Computed values

Q: What does HSE06-D3(BJ)//r2SCAN+rVV10 give for the etch step CF4(g) → CF3 (on 1 O) + F (on 1 Ga and 1 Zn) (CF4 breaking its C-F bond) on bare amorphous InGaZnO4 (1.16 nm² cell) (remark: not checked against measurements; one patch of a glass that a learned potential made)?
A: The reaction barrier measured from the adsorbed initial state is 2.46 eV, the ΔE‡ measured from the separated reactants is 2.18 eV, the reverse activation energy is 3.75 eV and the largest energy rise from any state to a later one on the reaction profile (overall barrier) is 2.46 eV.

Q: What does r2SCAN+rVV10 give for the reaction O-Sn(NMe2)3* + H2O + H2O → O-Sn(NMe2)2(OH)* + HNMe2 + H2O (co-reactant's ligand exchange; following O-H* + Sn(NMe2)4 → O-Sn(NMe2)3* + HNMe2; the grafted Sn is bonded to one O of the surface) on low-cristobalite SiO₂(101) with 4.9 single silanol groups per square nanometre (1.63 nm² surface cell) (remark: not checked against measurements)?
A: The E_ads of both co-adsorbed molecules before reaction (negative if bound) is -1.25 eV, the E(separated products) − E(separated reactants) is -0.23 eV, the E_rxn at the most stable site found (separated products vs. separated reactants) is -0.32 eV, the ΔE_rxn from the separated reactants to the adsorbed products, prior to desorption is -1.73 eV and the energy cost of releasing both volatile products from the surface into the gas phase is 1.49 eV.

Q: What does r2SCAN+rVV10 give for an unsupported 3-cation-layer (111) slab cleaved from ferroelectric o-HfO₂ (Pca21) (polar c axis, optimized in-plane lattice constants, as-cut surface areas used, unpassivated) (remark: the same calculation in HSE06 missed its lab check; the k-mesh can miss a band edge)?
A: The E_vac − E_VBM(bulk) at the positive polar surface is 6.68 eV and the ionization energy from the bulk VBM at the negative polar surface is 8.06 eV.